Simulation summary

When Sr2P2O7 in C2/m (+1.12% [001]/[010] shear strain) is calculated with DFT-HSE06, the calculated VBM–CBM gap is 6.74 eV. When HgCuSe2 in P3m1 is calculated with SCAN, the calculated VBM–CBM gap is 0.00 eV. When Na2HfBrI5 in I4mm is calculated with DFT-HSE06, the calculated VBM–CBM gap is 2.93 eV. When Pb5SnS5Se in P3m1 (+3.6% biaxial strain in (0001), no Poisson relaxation) is calculated with DFT-HSE06 (remark: doubtful: a control may not isolate what it is meant to, or may not be quite as described), the calculated VBM–CBM gap is 1.00 eV. When Pt2AgCu5 in I4/mmm is calculated with DFT (LDA), the calculated VBM–CBM gap is 0.00 eV. When TiSe3 in P21/m (+1.2% [010]/[100] shear strain) is calculated with HSE06+D3(BJ), the calculated VBM–CBM gap is 0.51 eV. When Sc2TlO4F in C2/m is calculated with B3PW91, the calculated VBM–CBM gap is 3.33 eV. We ran r²SCAN+rVV10 on InGeCrF6 in P3 (uniaxially strained by +1.5% along [11-20]) (remark: doubtful) and found that its calculated VBM–CBM gap is 2.56 eV. When scheelite-type ZrGeO4 (at 10 GPa) is calculated with HSE06@PBE, the calculated VBM–CBM gap is 6.21 eV. We ran DFT-PBEsol on RbZnInBr6 in P312 and found that its calculated VBM–CBM gap is 2.71 eV. We ran r²SCAN+rVV10 on Sn2TiS2Se4 in P-3m1 and found that its calculated VBM–CBM gap is 0.30 eV. We ran r²SCAN+D3(BJ)-ATM+SOC on Sc6P3TeSe2 in C2/m and found that its calculated VBM–CBM gap is 0.00 eV. When Mg2CuGaSe4 in I-42m (keeping the Mg2CuGaS4 lattice) is calculated with DFT-HSE06, the calculated VBM–CBM gap is 2.89 eV. We ran r²SCAN+D3(BJ) on La2O2BrI in P4mm and found that its calculated VBM–CBM gap is 3.87 eV. We ran mBJ on β-Co2As2O7 (at 15 GPa) (remark: doubtful: the result may owe much to the strain of another method's geometry) and found that its calculated VBM–CBM gap is 3.80 eV. When rock-salt InSe (uniaxially strained by +2% along [001]) is calculated with DFT-HSE06, the calculated VBM–CBM gap is 0.00 eV. Experiment gives unstrained InSe (hexagonal) a band gap of 1.32 eV (30 K). We ran HISS on Pb5Se4Te in R-3m (at 4 GPa) and found that its calculated VBM–CBM gap is 0.69 eV. We ran DFT-PBEsol on Pd6Au2CdAg3 in I4mm and found that its calculated VBM–CBM gap is 0.00 eV. When Rb2HOBr in P21/m (uniaxially strained by +1% along [001]) is calculated with DSH, the calculated VBM–CBM gap is 7.53 eV. When RhNi in P4/mmm is calculated with DFT-HSE06, the calculated VBM–CBM gap is 0.00 eV. When Ta3TiN2 in P3m1 is calculated with HSEsol+SOC, the calculated VBM–CBM gap is 0.00 eV. When Rb2PtF4Cl2 in I4/mmm is calculated with TPSS, the calculated VBM–CBM gap is 2.09 eV. When Ca2Ir3Si in R-3m is calculated with HISS, the calculated VBM–CBM gap is 0.00 eV. We ran DFT-HSE06 on HfZrBi2S2 in Imm2 and found that its calculated VBM–CBM gap is 0.00 eV.